First-principles data

Crystal  Space group  expt.  Method  Remark  Result
1T-zirconium disulphide  -  -  B3LYP  it relaxed far from the starting structure  maximum Gamma-point phonon wavenumber with the LO-TO correction 342 cm-1
elpasolite caesium silver bismuth bromide  -  -  BLYP  -  maximum Gamma-point phonon wavenumber with the LO-TO correction 149 cm-1
cassiterite (tin(IV) oxide)  -  -  r2SCAN+D4  -  maximum Gamma-point phonon wavenumber with the LO-TO correction 771 cm-1
villiaumite (sodium fluoride)  -  zone-centre LO phonon 418 cm⁻¹ (cubic)  r2SCAN+rVV10  -  maximum Gamma-point phonon wavenumber with the LO-TO correction 428 cm-1; longitudinal optical phonon frequency at the Γ point 428 cm-1
Mg2Si  Fm-3m  zone-centre LO phonon 350 cm⁻¹ (300 K, free-carrier Drude term subtracted, dispersive Fourier reflection spectroscopy)  revPBE  -  maximum Gamma-point phonon wavenumber with the LO-TO correction 331 cm-1; longitudinal optical phonon frequency at the Γ point 331 cm-1
rocksalt europium sulphide  -  zone-centre LO phonon 266 cm⁻¹ (300 K)  optB86b-vdW  the same as without the splitting, since it is a metal in optB86b-vdW  maximum Gamma-point phonon wavenumber with the LO-TO correction 214 cm-1
Ti2AlC MAX phase  P63/mmc  -  PBEsol  the same as without the splitting, since it is a metal in PBEsol  maximum Gamma-point phonon wavenumber with the LO-TO correction 665 cm-1
rocksalt strontium monosulfide  -  zone-centre LO phonon 284 cm⁻¹ (NaCl type)  B3LYP  -  maximum Gamma-point phonon wavenumber with the LO-TO correction 282 cm-1; longitudinal optical phonon frequency at the Γ point 282 cm-1
tetragonal BiOI  P4/nmm  -  HSE06+D3  -  maximum Gamma-point phonon wavenumber with the LO-TO correction 523 cm-1
MnCoNiLi₃O₆  C2, monoclinic  -  r2SCAN+D4  with HSE06's ε∞  maximum Gamma-point phonon wavenumber with the LO-TO correction 709 cm-1
nickel tungsten oxide  P2/c, monoclinic  -  RPBE  -  maximum Gamma-point phonon wavenumber with the LO-TO correction 812 cm-1
tetragonal sodium tetrathioantimonate  -  -  PBE+D3  -  maximum Gamma-point phonon wavenumber with the LO-TO correction 389 cm-1
delafossite CuInO2  R-3m  -  revPBE  -  maximum Gamma-point phonon wavenumber with the LO-TO correction 646 cm-1
NaI  Fm-3m  zone-centre LO phonon 178 cm⁻¹ (rock salt)  revPBE+D3  -  maximum Gamma-point phonon wavenumber with the LO-TO correction 185 cm-1; longitudinal optical phonon frequency at the Γ point 185 cm-1
stannite-type copper zinc tin selenide  -  -  LDA  the same as without the splitting, since it is a metal in LDA  maximum Gamma-point phonon wavenumber with the LO-TO correction 230 cm-1
tetragonal spinel zinc manganese oxide  -  -  r2SCAN+U  with HSE06's ε∞  maximum Gamma-point phonon wavenumber with the LO-TO correction 727 cm-1
alpha-MoO3  Pnma  -  RPBE  it relaxed far from the starting structure  maximum Gamma-point phonon wavenumber with the LO-TO correction 1015 cm-1
CsCl-type thallium monobromide  -  zone-centre LO phonon 101 cm⁻¹ (infrared reflectivity oscillator fit)  LDA  -  maximum Gamma-point phonon wavenumber with the LO-TO correction 113 cm-1; longitudinal optical phonon frequency at the Γ point 113 cm-1
InTe  Fm-3m  -  rVV10  the same as without the splitting, since it is a metal in rVV10  maximum Gamma-point phonon wavenumber with the LO-TO correction 75.4 cm-1
cubic spinel zinc gallium oxide  -  -  BLYP  -  maximum Gamma-point phonon wavenumber with the LO-TO correction 644 cm-1
normal spinel zinc iron oxide  -  -  revPBE+D3  -  maximum Gamma-point phonon wavenumber with the LO-TO correction 608 cm-1
AlB2-type MgB2  P6/mmm  -  B3LYP  the same as without the splitting, since it is a metal in B3LYP  maximum Gamma-point phonon wavenumber with the LO-TO correction 736 cm-1
Ta2AlC MAX phase  P63/mmc  -  rVV10  the same as without the splitting, since it is a metal in rVV10  maximum Gamma-point phonon wavenumber with the LO-TO correction 641 cm-1
1T-VSe2  P-3m1  -  vdW-DF-cx  the same as without the splitting, since it is a metal in vdW-DF-cx  maximum Gamma-point phonon wavenumber with the LO-TO correction 354 cm-1
inverse spinel diiron nickel tetraoxide  Imma, orthorhombic  -  BLYP  the same as without the splitting, since it is a metal in BLYP  maximum Gamma-point phonon wavenumber with the LO-TO correction 574 cm-1
alpha-elemental tin  -  zone-centre LO phonon 200 cm⁻¹ (298 K, semiconducting form)  vdW-DF3-opt2  the same as without the splitting, since it has no polar mode  maximum Gamma-point phonon wavenumber with the LO-TO correction 176 cm-1
HgCl  I4/mmm  -  r2SCAN0  -  maximum Gamma-point phonon wavenumber with the LO-TO correction 297 cm-1
rutile ZnF2  P42/mnm  -  r2SCAN, harmonic  -  maximum Gamma-point phonon wavenumber with the LO-TO correction 521 cm-1
beta-manganous sulfide  F-43m, cubic  -  PBE+D3  D3 may have made this false  maximum Gamma-point phonon wavenumber with the LO-TO correction 339 cm-1; longitudinal optical phonon frequency at the Γ point 339 cm-1
dodecacalcium hepta-aluminate  I-4, tetragonal  -  r2SCAN0  -  maximum Gamma-point phonon wavenumber with the LO-TO correction 959 cm-1
wittichenite Cu₃BiS₃  -  -  r2SCAN, harmonic  -  maximum Gamma-point phonon wavenumber with the LO-TO correction 346 cm-1
alpha-calcium difluoride  -  zone-centre LO phonon 475 cm⁻¹ (fluorite, 298 K)  BLYP  -  maximum Gamma-point phonon wavenumber with the LO-TO correction 443 cm-1; longitudinal optical phonon frequency at the Γ point 443 cm-1